Relaxed structures from a DFT study of these cases:
- As on Ga's site with added H near the interface of Al2O3 on cation-terminated In0.5Ga0.5As(001)
- As on Ga's site near the interface of Al2O3 on cation-terminated In0.5Ga0.5As(001)

They can include metastable forms and reference structures, such as a clean host or a free molecule. Learned potentials proposed many of the starting structures, and made any amorphous part.

A periodic cell (Al58As49Ga27H3In28O98, net moment 1 μB), relaxed in r2SCAN:
263
Lattice="11.849 0 0 0 11.7451 0 0.4268 0.5867 31.418" pbc="T T T"
In 6.547 5.628 0.012
In 0.481 0.108 0.06
Ga 9.113 3.135 0.092
O 7.89 10.591 0.136
Ga 2.683 3.304 0.236
In 11.445 6.602 0.269
In 6.144 0.06 0.455
Ga 2.927 9.164 0.854
Ga 8.991 9.271 0.85
As 4.406 4.737 1.497
As 7.666 1.813 1.635
As 10.277 4.706 1.654
As 7.553 7.462 1.74
As 1.704 1.66 1.821
As 1.567 7.459 1.813
As 10.572 10.772 1.875
As 4.44 10.623 2.001
In 0.07 3.212 3.108
In 5.945 3.264 3.057
Ga 9.036 0.366 3.191
Ga 3.125 6.073 3.165
Ga 8.904 6.066 3.234
In 6.019 8.957 3.273
In 0.106 9.103 3.302
Ga 3.026 0.339 3.389
As 1.717 4.629 4.608
As 7.659 10.548 4.588
As 4.493 1.789 4.695
As 10.323 1.824 4.685
As 7.538 4.62 4.678
As 4.35 7.581 4.707
As 10.322 7.56 4.657
As 1.707 10.532 4.782
In 6.06 0.231 6.112
In 11.893 0.292 6.135
Ga 3.065 3.206 6.121
In 0.122 6.109 6.095
In 5.986 6.127 6.147
Ga 8.976 9.079 6.083
Ga 8.942 3.21 6.153
Ga 3.049 9.061 6.211
As 1.688 1.741 7.568
As 7.613 1.714 7.624
As 4.399 4.656 7.619
As 10.352 4.652 7.577
As 1.673 7.578 7.628
As 7.595 7.649 7.552
As 4.448 10.537 7.613
As 10.322 10.521 7.591
Ga 3.032 0.259 9.021
Ga 8.982 6.168 8.96
Ga 8.982 0.243 9.067
In 6.017 3.201 9.079
In 11.941 3.174 9.063
Ga 3.042 6.111 9.078
In 6.016 9.06 9.097
In 11.909 9.055 9.076
As 4.356 1.747 10.498
As 10.39 1.663 10.542
As 1.648 4.679 10.547
As 7.628 4.756 10.459
As 4.422 7.549 10.548
As 10.341 7.521 10.514
As 1.678 10.533 10.507
As 7.63 10.521 10.566
Ga 9.1 3.339 11.833
Ga 2.961 8.973 11.939
In 5.863 11.913 11.904
Ga 2.995 3.2 11.986
Ga 8.983 8.962 11.97
In 6.056 6.132 12.05
In 11.914 6.1 12.087
In 11.95 11.928 12.067
H 7.993 2.392 12.796
As 4.384 4.665 13.45
As 10.394 10.297 13.438
As 4.315 10.419 13.358
As 1.629 1.793 13.49
As 1.657 7.59 13.538
As 10.359 4.603 13.589
As 7.661 7.569 13.559
As 7.041 1.489 13.81
Ga 3.039 11.981 14.744
As 9.075 0.361 14.852
Ga 3.076 6.137 14.912
In 6.042 9.177 14.865
Ga 9.011 6.059 15.06
In 11.823 8.888 15.088
In 11.945 3.19 15.168
In 5.77 3.298 15.155
As 1.557 10.688 16.208
As 7.566 10.809 16.297
As 4.428 1.421 16.388
As 4.524 7.612 16.363
As 7.619 4.551 16.533
As 1.821 4.706 16.491
As 10.44 1.628 16.72
As 10.384 7.38 16.72
Ga 2.899 9.076 17.403
Ga 8.836 9.131 17.521
Ga 3.069 2.904 17.678
In 6.426 6.49 17.793
In 0.511 0.452 18.126
Ga 8.87 2.907 18.089
O 1.553 7.998 18.156
In 6.085 0.465 18.322
In 0.543 6.169 18.307
O 7.383 8.229 18.358
O 1.655 2.125 18.659
O 7.867 1.526 18.957
O 4.372 3.345 18.957
H 9.506 3.878 19.119
O 2.807 10.053 19.086
O 8.773 10.2 19.138
O 3.391 6.032 19.52
O 4.331 0.733 19.632
Al 1.362 8.977 19.592
Al 7.239 9.338 19.75
O 5.744 10.296 19.65
O 0.76 4.64 19.794
Al 4.614 4.859 19.79
O 6.097 5.868 19.788
O 11.504 9.34 19.804
Al 1.175 2.974 20.117
Al 4.046 10.811 20.144
O 11.725 11.749 20.051
Al 10.225 10.669 20.151
O 11.855 6.993 20.489
Al 4.398 2.273 20.606
Al 8.043 1.491 20.778
O 11.481 2.519 20.833
O 6.301 2.217 20.921
O 2.313 8.345 20.947
Al 3.138 6.833 21.003
O 9.606 0.513 21.134
O 2.635 2.958 21.118
O 7.232 8.244 21.183
Al 0.502 5.541 21.272
Al 11.041 8.362 21.337
O 4.795 4.053 21.383
Al 6.24 6.742 21.362
O 9.636 9.57 21.43
O 8.593 3.114 21.529
Al 11.455 0.874 21.681
O 3.23 10.64 21.805
Al 6.739 3.709 21.927
O 7.372 11.937 21.936
Al 10.324 3.31 21.959
O 2.169 5.688 22.013
O 4.593 6.952 21.99
O 4.333 1.225 22.2
O 10.996 4.931 22.245
O 1.288 0.949 22.412
O 6.965 5.462 22.361
Al 3.108 4.104 22.454
O 9.931 7.41 22.466
Al 8.531 8.577 22.495
O 0.377 9.085 22.512
Al 2.196 9.269 22.469
Al 6.015 1.105 22.626
Al 9.009 11.51 22.825
Al 2.907 12.119 22.838
O 10.889 11.468 23.069
O 11.046 2.329 23.256
O 6.546 2.716 23.378
Al 10.31 6.054 23.497
O 1.643 3.767 23.62
O 2.918 8.117 23.635
O 4.202 4.765 23.709
O 8.581 9.98 23.677
Al 1.091 2.079 23.816
Al 3.846 6.576 23.812
O 7.641 7.704 23.824
Al 11.843 10.239 23.824
O 8.86 1.189 23.961
Al 7.297 6.009 24.051
O 1.83 10.35 24.072
O 8.982 5.191 24.241
O 6.198 0.473 24.388
O 2.832 1.298 24.379
O 11.791 6.38 24.439
Al 7.355 1.793 24.62
Al 1.219 5.128 24.737
O 5.328 6.827 24.73
Al 10.348 1.681 24.903
Al 8.206 8.947 25.098
Al 2.438 8.995 25.1
O 12.127 1.467 25.248
Al 5.08 4.64 25.248
O 11.055 9.558 25.238
O 6.835 4.794 25.253
O 2.668 5.958 25.258
O 6.387 9.551 25.392
O 9.505 7.568 25.55
Al 8.572 4.149 25.71
Al 11.439 7.779 25.709
O 10.27 3.363 25.782
Al 3.731 1.46 25.899
Al 5.43 8.168 25.899
Al 6.11 11.228 25.859
O 4.67 3.02 25.972
O 7.859 2.532 26.085
O 1.281 8.322 26.215
O 3.763 8.766 26.218
O 9.781 0.5 26.275
O 1.07 4.313 26.314
O 4.604 11.797 26.551
O 8.623 9.703 26.695
Al 10.316 10.509 26.7
Al 0.775 1.05 26.852
O 4.57 5.357 26.902
Al 2.658 5.11 27.026
O 11.174 6.569 27.05
O 2.43 1.491 27.136
Al 11.452 3.666 27.091
Al 9.409 6.653 27.054
O 6.607 7.473 27.078
O 12.13 11.174 27.061
O 6.979 12.054 27.206
O 8.759 5.042 27.257
Al 8.492 1.276 27.372
Al 2.632 8.098 27.597
Al 4.895 3.661 27.742
O 11.58 2.071 27.874
O 1.951 6.455 27.986
Al 7.658 8.836 28.033
Al 5.636 6.331 28.124
O 3.142 3.813 28.214
O 10.847 9.45 28.209
Al 12.14 6.205 28.448
O 4.199 7.557 28.401
O 6.079 9.71 28.433
Al 5.445 12.098 28.358
O 4.949 2.088 28.472
O 8.843 2.662 28.545
O 6.304 4.611 28.475
O 8.891 7.463 28.464
Al 0.389 10.414 28.619
Al 8.05 4.216 28.72
O 11.776 4.495 28.688
O 1.987 9.524 28.685
Al 3.116 1.955 28.77
O 9.261 12.044 28.821
Al 10.579 1.415 29.228
O 3.741 11.902 29.155
Al 5.219 8.564 29.427
Al 10.015 8.472 29.459
O 8.459 9.499 29.52
O 6.215 7.115 29.739
O 11.459 7.185 29.675
O 11.772 11.771 29.715
Al 3.048 10.472 29.762
Al 8.1 11.156 29.793
O 6.543 12.02 29.831
O 1.744 2.13 29.917
Al 0.661 3.533 30.021
O 8.355 4.754 30.429
O 10.916 2.675 30.571
O 4.202 9.376 30.581
H 4.144 3.231 30.685
O 1.513 4.649 31.066
O 10.473 8.805 31.18
O 2.152 10.77 31.243

A periodic cell (Al58As49Ga27H3In28O98, charge +1), relaxed in r2SCAN:
263
Lattice="11.849 0 0 0 11.7451 0 0.4268 0.5867 31.418" pbc="T T T"
In 6.538 5.619 0.008
In 0.477 0.105 0.05
Ga 9.105 3.125 0.096
O 7.883 10.581 0.136
Ga 2.669 3.299 0.232
In 11.443 6.588 0.266
In 6.139 0.049 0.455
Ga 8.982 9.259 0.845
Ga 2.921 9.155 0.853
As 4.397 4.726 1.503
As 7.66 1.796 1.652
As 10.271 4.697 1.659
As 7.547 7.448 1.743
As 1.698 1.651 1.822
As 1.561 7.449 1.821
As 10.566 10.759 1.87
As 4.435 10.614 2.006
In 0.063 3.201 3.106
In 5.932 3.252 3.061
Ga 9.036 0.34 3.197
Ga 3.12 6.062 3.171
Ga 8.895 6.051 3.236
In 6.011 8.942 3.27
In 0.096 9.096 3.301
Ga 3.021 0.331 3.389
As 1.71 4.613 4.62
As 7.657 10.517 4.606
As 4.476 1.783 4.714
As 10.325 1.804 4.689
As 7.532 4.601 4.685
As 10.314 7.549 4.665
As 4.348 7.569 4.718
As 1.702 10.523 4.784
In 6.061 0.224 6.104
In 11.905 0.29 6.14
Ga 3.052 3.201 6.149
Ga 8.931 3.175 6.147
In 0.118 6.103 6.092
In 5.984 6.111 6.15
Ga 8.968 9.044 6.108
Ga 3.045 9.054 6.207
As 1.678 1.732 7.621
As 7.605 1.696 7.642
As 10.341 4.625 7.559
As 4.398 4.653 7.639
As 1.672 7.572 7.631
As 7.594 7.599 7.597
As 4.452 10.529 7.608
As 10.32 10.521 7.592
Ga 3.081 0.261 9.034
Ga 8.975 6.082 8.986
Ga 8.958 0.198 9.075
In 6.001 3.18 9.093
In 11.907 3.191 9.084
Ga 3.036 6.112 9.085
In 11.892 9.043 9.055
In 6.007 9.053 9.098
As 7.62 4.68 10.529
As 10.363 7.456 10.473
As 1.702 10.505 10.485
As 4.403 1.716 10.562
As 10.278 1.714 10.581
As 1.657 4.67 10.558
As 4.413 7.557 10.56
As 7.621 10.491 10.584
In 0.343 0.508 11.828
Ga 8.937 8.825 11.875
In 6.047 0.283 12.023
Ga 3.049 3.235 11.992
Ga 8.957 3.256 12.048
Ga 3.028 9.026 11.976
In 6.031 6.112 12.05
In 11.941 6.107 12.09
H 11.195 10.846 12.922
As 4.392 10.51 13.366
As 7.503 1.902 13.514
As 4.405 4.663 13.489
As 1.696 7.607 13.534
As 1.682 1.878 13.563
As 10.348 4.644 13.582
As 7.628 7.539 13.571
As 10.108 9.992 13.631
Ga 3.054 11.986 14.772
As 9.147 0.48 14.882
Ga 3.105 6.161 14.93
In 6.075 9.217 14.875
In 5.883 3.232 15.075
Ga 8.992 6.061 15.098
In 11.923 3.284 15.194
In 11.858 8.79 15.154
As 1.507 10.721 16.188
As 7.586 10.901 16.284
As 4.474 1.442 16.366
As 4.518 7.678 16.359
As 1.833 4.754 16.507
As 7.574 4.591 16.557
As 10.373 1.79 16.751
As 10.362 7.364 16.778
Ga 2.883 9.132 17.394
Ga 8.829 9.172 17.511
Ga 3.088 2.926 17.662
In 6.388 6.54 17.801
In 0.448 0.506 18.092
O 1.541 8.047 18.145
Ga 8.806 3.027 18.157
In 6.093 0.502 18.345
O 7.364 8.284 18.329
In 0.58 6.2 18.36
O 1.646 2.15 18.616
O 4.373 3.368 18.946
O 7.867 1.57 18.965
O 2.811 10.09 19.075
O 8.775 10.229 19.122
H 9.434 3.988 19.197
O 3.364 6.045 19.515
O 4.324 0.762 19.614
Al 1.368 9.025 19.59
O 5.753 10.342 19.643
Al 7.241 9.367 19.749
O 0.752 4.644 19.799
Al 4.598 4.88 19.791
O 6.075 5.899 19.782
O 11.509 9.358 19.812
O 11.709 11.778 20.017
Al 1.172 2.976 20.104
Al 4.046 10.843 20.143
Al 10.222 10.683 20.15
O 11.849 6.991 20.482
Al 4.395 2.291 20.609
Al 8.039 1.504 20.791
O 11.474 2.531 20.822
O 6.294 2.23 20.921
O 2.308 8.362 20.934
Al 3.123 6.845 21.006
O 9.601 0.52 21.133
O 2.631 2.963 21.104
O 7.222 8.259 21.17
Al 0.489 5.542 21.282
Al 11.038 8.368 21.333
O 4.783 4.065 21.377
Al 6.23 6.757 21.365
O 9.623 9.569 21.409
O 8.586 3.12 21.541
Al 11.447 0.889 21.681
O 3.226 10.649 21.795
Al 6.733 3.718 21.935
O 7.365 11.945 21.933
Al 10.319 3.318 21.961
O 2.158 5.695 22.011
O 4.582 6.957 21.984
O 4.327 1.226 22.19
O 10.984 4.938 22.252
O 1.284 0.955 22.401
O 6.952 5.472 22.358
Al 3.097 4.111 22.451
O 9.928 7.417 22.459
Al 8.527 8.582 22.488
O 0.374 9.087 22.508
Al 2.193 9.275 22.466
Al 6.005 1.107 22.632
Al 9.004 11.517 22.826
Al 2.9 12.121 22.837
O 10.886 11.464 23.053
O 11.043 2.321 23.244
O 6.534 2.718 23.38
Al 10.294 6.066 23.506
O 1.633 3.771 23.612
O 2.914 8.12 23.629
O 4.196 4.764 23.706
O 8.581 9.984 23.67
Al 1.088 2.08 23.814
Al 3.842 6.577 23.817
O 7.638 7.71 23.814
Al 11.839 10.242 23.82
O 8.854 1.194 23.959
Al 7.273 6.02 24.056
O 1.829 10.356 24.063
O 8.966 5.199 24.241
O 6.192 0.474 24.388
O 2.826 1.301 24.375
O 11.786 6.385 24.436
Al 7.348 1.795 24.624
Al 1.212 5.132 24.735
O 5.335 6.835 24.717
Al 10.341 1.685 24.904
Al 2.436 8.999 25.095
Al 8.205 8.951 25.092
O 12.121 1.467 25.243
Al 5.073 4.619 25.244
O 6.825 4.79 25.25
O 11.051 9.561 25.234
O 2.663 5.962 25.252
O 6.388 9.552 25.39
O 9.502 7.567 25.542
Al 8.563 4.152 25.706
Al 11.437 7.783 25.706
O 10.265 3.367 25.774
Al 3.722 1.453 25.899
Al 5.43 8.17 25.895
Al 6.104 11.227 25.86
O 4.665 3.008 25.972
O 7.855 2.534 26.087
O 1.278 8.326 26.21
O 3.762 8.764 26.212
O 9.775 0.502 26.272
O 1.066 4.314 26.309
O 4.596 11.791 26.551
O 8.621 9.701 26.693
Al 10.312 10.509 26.7
Al 0.766 1.051 26.85
O 4.566 5.351 26.894
Al 2.654 5.109 27.023
O 11.17 6.571 27.045
Al 9.405 6.652 27.048
O 2.422 1.488 27.136
Al 11.446 3.668 27.086
O 6.605 7.47 27.075
O 12.122 11.175 27.059
O 6.971 12.054 27.207
O 8.756 5.04 27.255
Al 8.485 1.273 27.371
Al 2.629 8.098 27.592
Al 4.89 3.657 27.742
O 11.574 2.074 27.872
O 1.948 6.455 27.981
Al 7.657 8.833 28.031
Al 5.632 6.327 28.117
O 3.137 3.811 28.212
O 10.845 9.448 28.209
Al 12.137 6.205 28.442
O 4.197 7.555 28.395
O 6.079 9.706 28.436
Al 5.437 12.097 28.36
O 4.942 2.086 28.476
O 8.847 2.658 28.547
O 6.301 4.607 28.471
O 8.888 7.459 28.46
Al 12.234 10.414 28.617
Al 8.047 4.212 28.718
O 11.771 4.496 28.685
O 1.983 9.523 28.683
Al 3.109 1.953 28.768
O 9.253 12.039 28.818
Al 10.564 1.419 29.223
O 3.734 11.9 29.158
Al 5.215 8.558 29.426
Al 10.013 8.467 29.457
O 8.457 9.492 29.521
O 6.209 7.107 29.739
O 11.458 7.18 29.674
O 11.764 11.773 29.713
Al 3.043 10.467 29.762
Al 8.094 11.149 29.791
O 6.538 12.017 29.833
O 1.741 2.133 29.922
Al 0.65 3.534 30.018
O 8.344 4.741 30.435
O 10.907 2.674 30.573
O 4.197 9.369 30.582
H 4.141 3.239 30.686
O 1.498 4.648 31.072
O 10.466 8.79 31.183
O 2.147 10.763 31.246

A periodic cell (Al58As49Ga27H3In28O98, charge +1), relaxed in r2SCAN:
263
Lattice="11.849 0 0 0 11.7451 0 0.4268 0.5867 31.418" pbc="T T T"
In 6.539 5.634 0.015
In 0.478 0.109 0.06
Ga 9.108 3.135 0.098
O 7.9 10.599 0.133
Ga 2.677 3.313 0.237
In 11.443 6.61 0.272
In 6.152 0.064 0.458
Ga 2.928 9.166 0.858
Ga 8.994 9.279 0.854
As 4.403 4.743 1.513
As 7.671 1.811 1.66
As 10.278 4.711 1.657
As 7.554 7.468 1.744
As 1.703 1.667 1.822
As 1.567 7.464 1.829
As 10.572 10.782 1.888
As 4.444 10.628 2.003
In 0.078 3.224 3.113
In 5.952 3.275 3.071
Ga 9.046 0.368 3.225
Ga 3.129 6.082 3.187
Ga 8.904 6.069 3.236
In 6.023 8.964 3.279
In 0.109 9.117 3.312
Ga 3.032 0.35 3.386
As 1.719 4.633 4.637
As 7.663 10.537 4.623
As 4.491 1.8 4.706
As 10.342 1.846 4.711
As 7.549 4.628 4.696
As 4.361 7.593 4.73
As 10.323 7.567 4.66
As 1.717 10.547 4.79
In 6.064 0.251 6.118
In 11.924 0.317 6.149
Ga 3.083 3.217 6.15
In 0.117 6.126 6.105
Ga 8.984 9.057 6.113
Ga 8.958 3.227 6.182
In 6.001 6.138 6.165
Ga 3.055 9.08 6.223
As 7.602 1.74 7.632
As 1.717 1.756 7.622
As 4.421 4.668 7.646
As 10.335 4.716 7.62
As 1.676 7.595 7.639
As 7.616 7.618 7.618
As 10.339 10.533 7.58
As 4.449 10.562 7.633
Ga 8.976 0.242 9.025
In 11.955 3.245 9.05
Ga 3.081 0.284 9.083
In 6.106 3.306 9.13
Ga 3.058 6.135 9.077
Ga 8.912 6.111 9.117
In 6.008 9.06 9.09
In 11.92 9.085 9.072
As 10.416 1.655 10.448
As 4.457 1.788 10.533
As 1.706 10.523 10.538
As 7.634 10.528 10.544
As 1.688 4.701 10.566
As 4.446 7.546 10.571
As 10.343 7.609 10.566
As 7.8 4.556 10.669
Ga 3.034 9.014 11.945
In 6.021 0.254 11.953
In 12.004 0.304 12.011
Ga 3.083 3.24 11.988
In 6.137 6.067 11.951
In 11.961 6.176 12.045
Ga 8.923 9.016 12.011
Ga 9.564 2.747 12.47
As 4.404 10.494 13.346
H 10.508 1.792 13.431
As 1.72 1.829 13.474
As 7.575 1.766 13.525
As 4.468 4.681 13.467
As 10.36 10.479 13.465
As 10.414 4.758 13.611
As 7.644 7.556 13.557
As 1.68 7.656 13.55
Ga 3.111 0.276 14.724
In 6.002 9.112 14.835
Ga 3.088 6.131 14.916
As 8.996 12.008 14.902
In 5.939 3.232 15.076
In 11.962 3.231 15.052
Ga 9.023 6.121 15.09
In 11.817 8.958 15.109
As 1.629 10.708 16.176
As 7.491 10.736 16.315
As 4.504 1.452 16.359
As 4.515 7.596 16.387
As 10.39 1.552 16.505
As 1.821 4.69 16.477
As 7.657 4.564 16.552
As 10.407 7.421 16.736
Ga 2.913 9.085 17.419
Ga 8.827 9.106 17.544
Ga 3.082 2.913 17.649
In 6.418 6.475 17.81
Ga 8.842 2.81 17.985
In 0.554 0.392 18.093
O 1.541 8.024 18.14
In 0.627 6.16 18.32
In 6.044 0.476 18.352
O 7.366 8.225 18.368
O 1.605 2.141 18.584
O 7.845 1.503 18.931
O 4.353 3.347 18.947
H 9.783 3.596 18.936
O 2.783 10.068 19.087
O 8.756 10.207 19.121
O 3.347 6.028 19.514
O 4.284 0.738 19.617
Al 1.347 8.971 19.6
O 5.729 10.317 19.639
O 0.734 4.635 19.787
Al 4.579 4.859 19.792
O 6.062 5.866 19.79
Al 7.223 9.346 19.758
O 11.5 9.363 19.81
O 11.681 11.791 19.984
Al 1.156 2.964 20.088
Al 10.205 10.679 20.142
Al 4.021 10.817 20.153
O 11.866 7.004 20.472
Al 4.377 2.273 20.608
Al 8.03 1.493 20.764
O 11.471 2.524 20.824
O 6.285 2.217 20.89
O 2.313 8.348 20.942
Al 3.116 6.826 21.011
O 9.591 0.512 21.119
O 2.614 2.95 21.092
O 7.205 8.246 21.18
Al 0.478 5.541 21.268
Al 11.027 8.364 21.333
O 4.768 4.043 21.376
Al 6.219 6.74 21.367
O 9.61 9.561 21.404
O 8.583 3.121 21.487
Al 11.438 0.885 21.676
O 3.219 10.636 21.804
Al 6.723 3.705 21.913
O 7.357 11.933 21.914
Al 10.309 3.313 21.952
O 2.144 5.677 22.004
O 4.572 6.939 21.985
O 4.321 1.214 22.188
O 10.971 4.936 22.236
O 1.276 0.943 22.396
O 6.945 5.455 22.354
Al 3.082 4.096 22.451
O 9.921 7.409 22.452
Al 8.517 8.572 22.489
O 0.367 9.08 22.504
Al 2.186 9.263 22.471
Al 6.001 1.089 22.626
Al 8.996 11.506 22.817
Al 2.892 12.11 22.84
O 10.879 11.452 23.035
O 11.029 2.316 23.238
O 6.54 2.702 23.356
Al 10.287 6.058 23.503
O 1.622 3.76 23.61
O 2.905 8.109 23.632
O 4.184 4.754 23.704
O 8.571 9.976 23.666
Al 1.078 2.07 23.81
Al 3.83 6.566 23.825
O 7.633 7.697 23.814
Al 11.831 10.237 23.818
O 8.849 1.185 23.945
Al 7.267 6.006 24.052
O 1.822 10.348 24.062
O 8.959 5.187 24.233
O 6.191 0.463 24.379
O 2.818 1.297 24.371
O 11.777 6.376 24.433
Al 7.345 1.788 24.613
Al 1.202 5.122 24.735
O 5.326 6.825 24.717
Al 10.33 1.681 24.904
Al 8.197 8.943 25.093
Al 2.429 8.992 25.099
O 12.109 1.453 25.236
Al 5.063 4.616 25.245
O 6.817 4.778 25.244
O 2.654 5.954 25.25
O 11.043 9.557 25.23
O 6.38 9.545 25.384
O 9.497 7.56 25.54
Al 8.558 4.146 25.707
Al 11.429 7.777 25.708
O 10.261 3.364 25.772
Al 3.715 1.449 25.898
Al 5.423 8.163 25.895
Al 6.099 11.221 25.857
O 4.659 3.003 25.968
O 7.853 2.526 26.074
O 1.269 8.321 26.21
O 3.755 8.756 26.213
O 9.764 0.497 26.264
O 1.059 4.305 26.309
O 4.589 11.785 26.541
O 8.613 9.697 26.69
Al 10.304 10.507 26.7
Al 0.758 1.046 26.846
O 4.557 5.347 26.893
Al 2.645 5.102 27.026
O 11.163 6.566 27.047
O 2.413 1.483 27.131
Al 11.439 3.666 27.09
Al 9.398 6.65 27.051
O 6.598 7.465 27.073
O 12.114 11.171 27.058
O 6.966 12.051 27.202
O 8.746 5.039 27.252
Al 8.48 1.272 27.37
Al 2.623 8.093 27.597
Al 4.884 3.652 27.742
O 11.564 2.068 27.866
O 1.939 6.451 27.981
Al 7.648 8.833 28.033
Al 5.625 6.325 28.121
O 3.131 3.804 28.209
O 10.837 9.447 28.206
Al 12.128 6.204 28.449
O 4.19 7.55 28.398
O 6.066 9.706 28.426
Al 5.436 12.089 28.362
O 4.937 2.079 28.469
O 8.826 2.659 28.54
O 6.292 4.607 28.471
O 8.882 7.462 28.461
Al 12.227 10.41 28.618
Al 8.038 4.214 28.722
O 11.768 4.493 28.686
O 1.976 9.519 28.685
Al 3.104 1.946 28.766
O 9.256 12.04 28.812
Al 10.573 1.41 29.228
O 3.73 11.894 29.151
Al 5.209 8.559 29.425
Al 10.006 8.471 29.46
O 8.447 9.496 29.52
O 6.208 7.111 29.737
O 11.448 7.182 29.678
O 11.766 11.769 29.716
Al 3.037 10.465 29.764
Al 8.098 11.155 29.793
O 6.539 12.016 29.833
O 1.736 2.129 29.918
Al 0.652 3.535 30.023
O 8.342 4.747 30.434
O 10.906 2.675 30.569
O 4.193 9.37 30.582
H 4.145 3.257 30.683
O 1.504 4.652 31.067
O 10.473 8.815 31.179
O 2.148 10.769 31.249
